First-principles data

* non-crystalline InGaZnO4 formed by cooling at 270 kelvin per picosecond, Ga atom (bonded to 4 O; 3.17 Å from the defect) at interstitial H (charge -1; as H on metal; nearest metals In at 1.8 Å, Zn at 2.0 Å, Zn at 2.5 Å, Ga at 3.2 Å and Zn at 3.2 Å): HSE06 on r2SCAN geometries (remark: such values missed their lab check; a learned potential made the glass; usually not the lowest form at this charge; includes a lasting rearrangement of the glass) nuclear quadrupole coupling constant C_Q of ⁷¹Ga 16.4 MHz